Simulation summary

SevenNet-0 (machine-learned potential) predicts that intermetallic NbTa2NiAl8 in Fmmm has a bulk modulus of 136 GPa.
r2SCAN predicts that SrZnIn3 in Fmm2 has a bulk modulus of 48 GPa.
PBEsol predicts that Ta4CN3 in P-6m2 has a bulk modulus of 346 GPa.
PET-OMAD-S (machine-learned potential) gives scandium hafnium zirconium nitride (ScHf2Zr3N6) in C2/m a bulk modulus of 246 GPa.
PBEsol gives calcium copper germanide (Ca2Cu3Ge) in P63/mmc a bulk modulus of 77 GPa.
MACE-MPA-0 (machine-learned potential) predicts that HgAsP in R3m has a bulk modulus of 21 GPa.
MACE-MPA-0 (machine-learned potential) predicts that LaY4Ag in P4/mmm has a bulk modulus of 40 GPa.
MACE-MPA-0 (machine-learned potential) gives silver cadmium gallium selenide (AgCd2GaSe4) in I-42m a bulk modulus of 42 GPa.